Computed values

crystal	symmetry	theory	result
monoclinic Al₃N₄Sc	Cm	PET-MAD-S 1.6 (machine-learned potential)	volume per atom 11 Å^3/atom
TaW2MoSe8	Pmm2	GFN1-xTB (tight binding)	incompressibility 54 GPa